1. uncovered (110) face of tungsten, surface W atom (bonded to 10 W, and to Ti of the adsorbate; level with the adsorbate-free surface's top heavy atom) beside the adsorbed product of the step TiCl4 → TiCl3* + Cl*, surface coverage 0.88 nm⁻²: r2SCAN+rVV10 (remark: the product may have lower forms) smallest bonded W–W distance 2.67 Å, longest W–W bond 3.24 Å, interatomic distance of the W-Ti bond (substrate to adsorbate) 2.64 Å